Calculated properties

[DD-PBE0 on HSE06 geometries] monoclinic HfO2 (P21/c), Nb on Hf's site next to a vacancy of O, charge -2, spin 1/2, on the O site with 4 Hf at a mean 2.20 Å, about C1 symmetry: total spin-up minus spin-down population of the Hf atoms = 0.00 electrons, total spin-up minus spin-down population of the Nb atoms = 0.80 electrons, total spin-up minus spin-down population of the O atoms = 0.20 electrons
[PBEsol on HSE06 geometries] ordered Hf₀.₅Zr₀.₅O₂ (Pc), (N_O + Sr_Hf) complex, polar orthorhombic phase, Hf and Zr in alternate (001) planes, charge 0, spin 1/2, on the O site with 2 Hf and 1 Zr at a mean 2.11 Å, about C1 symmetry: total spin-up minus spin-down population of the Hf atoms = 0.01 electrons, total spin-up minus spin-down population of the N atoms = 0.67 electrons, total spin-up minus spin-down population of the O atoms = 0.31 electrons, total spin-up minus spin-down population of the Sr atoms = 0.00 electrons, total spin-up minus spin-down population of the Zr atoms = 0.00 electrons